CdPb₂S₃ in P3̄m1, #164, substitutional Se impurity at the S site (next to 3 Cd and 3 Pb), 1 out of 27 | AM05 (remark: doubtful: it includes the strain energy of another functional's geometry) | substitution energy -0.03 eV
Ir₃Nb in Pm3̄m, #221, substitutional Mo impurity at the Ir site, 1 out of 24 | r2SCAN+SOC | substitution energy 1.04 eV
Al₄LaSc₅ in P4/mmm, #123, substitutional Ba impurity at the La site, 1 out of 4 | r²SCAN | substitution energy 1.04 eV
Ca2CoNi3As4 in C222, Pd substituting for Ni (4-fold site), 1 in 9 | r2SCAN+rVV10 (remark: doubtful: it includes the strain energy of another functional's geometry) | substitution energy -0.32 eV
delta-tungsten monocarbide, substitutional Mn impurity at the W site, 1 out of 18 | r²SCAN | substitution energy 1.57 eV
ZrCo3B2 in R-3m, Ta substituting for Zr (site 1 of 2), 1 in 6 | MS0 (remark: doubtful: it includes the strain energy of another functional's geometry) | substitution energy 0.55 eV
HgS₇TeZn₇ in Pm, #6, substitutional In impurity at the Zn site (site 7 of 7), 1 out of 14 | r²SCAN | substitution energy 1.81 eV
enargite-type Cu₃S₄Sb, substitutional Te impurity at the Sb site, 1 out of 4 | HSE06 | substitution energy 1.79 eV
Cu₃Sn in P6₃/mmc, #194, substitutional Y impurity at the Sn site, 1 out of 6 | r²SCAN (remark: doubtful) | substitution energy -0.29 eV
TaMoC2 in P3, Nb substituting for Ta (site 1 of 3), 1 in 9 | WC (remark: doubtful: it includes the strain energy of another functional's geometry) | substitution energy 0.18 eV
AlFe₂Ta in P4/mmm, #123, substitutional Si impurity at the Al site, 1 out of 8 | r2SCAN+rVV10 | substitution energy 0.14 eV
Ga2AlPAs2 in C2, Mg substituting for Ga (next to 3 As and 1 P), 1 in 12 | PBEsol | substitution energy 0.64 eV
CuInMgTe₃ in Cm, #8, substitutional Cd impurity at the In site, 1 out of 6 | LDA | substitution energy 0.47 eV
Ru₃Sn₇ in Im3̄m, #229, substitutional Cd impurity at the Ru site, 1 out of 12 | PBEsol (remark: doubtful) | substitution energy 0.94 eV
Zr5Te6 in P-3m1, Lu substituting for Zr (site 1 of 4), 1 in 15 | GAM (remark: doubtful: it includes the strain energy of another functional's geometry) | substitution energy 0.17 eV
δ′-niobium(III) nitride in P6₃/mmc, #194, substitutional As impurity at the Nb site, 1 out of 24 | r2SCAN+rVV10 | substitution energy 5.57 eV
half-Heusler BiNiZr, substitutional Fe impurity at the Ni site, 1 out of 8 | HSE06 | substitution energy 1.08 eV
BiO₄Pd₂ in P1̄, #2, substitutional Pb impurity at the Pd site (site 3 of 4), 1 out of 8 | HSE06 | substitution energy 0.09 eV
InNa₅O₄ in Pmmn, #59, substitutional S impurity at the O site (site 1 of 2), 1 out of 16 | PBEsol | substitution energy 1.37 eV
HfSe₈TiZr₂ in P3m1, #156, substitutional Te impurity at the Se site (site 7 of 8), 1 out of 32 | vdW-DF3-opt2 | substitution energy 0.87 eV
B2 AlIr in Pm3̄m, #221, substitutional W impurity at the Ir site, 1 out of 16 | AM05 (remark: doubtful: it includes the strain energy of another functional's geometry) | substitution energy 2.47 eV
LuVO4 in C2/c, Re substituting for Lu, 1 in 4 | r²SCAN | substitution energy 9.07 eV
AgCuK₂Te₂ in P6̄m2, #187, substitutional Sr impurity at the K site, 1 out of 8 | HSE06 (remark: doubtful: it includes the strain energy of another functional's geometry) | substitution energy 0.44 eV
BaZn2 in Imma, La substituting for Ba, 1 in 8 | MS-B86bl (remark: doubtful: it includes the strain energy of another functional's geometry) | substitution energy -0.40 eV
Mg₂Pb₅S₄Se₃ in Cm, #8, substitutional P impurity at the Se site (site 2 of 3), 1 out of 9 | r²SCAN | substitution energy 2.15 eV
Mg₂S₆SeZn₅ in R3m, #160, substitutional In impurity at the Zn site (site 5 of 5), 1 out of 15 | PBEsol | substitution energy 1.66 eV
Bi2Si3O9 in P63/m, H substituting for O (next to 2 Si), 1 in 18 | revTPSS (remark: doubtful: it includes the strain energy of another functional's geometry) | substitution energy 6.41 eV
GaSbTa₆ in Pm3̄, #200, substitutional Sc impurity at the Ta site, 1 out of 24 | PBEsol | substitution energy 0.10 eV
C₅Si₃Ti₂ in Imm2, #44, substitutional N impurity at the C site (next to 4 Si), 1 out of 25 | PBEsol | substitution energy -1.80 eV
Nb2CN in P63/mmc, B substituting for C, 1 in 8 | HSE06 (remark: doubtful: it includes the strain energy of another functional's geometry) | substitution energy 0.20 eV
As₄Ga₃In₃P₂ in P3m1, #156, substitutional Cd impurity at the In site (next to 4 P), 1 out of 9 | N12 | substitution energy 0.87 eV
B₆Co₂₁Mn₂ in Fm3̄m, #225, substitutional Al impurity at the B site, 1 out of 6 | PET-OMat-S (machine-learned potential) | substitution energy 2.25 eV